Simulation summary

- rhombohedral ordered LiCdP0.5Sb0.5 (space group R3m): HSE06 calculated smallest direct gap 0.377 eV, hole mass (harmonic mean over directions) 0.134 m_e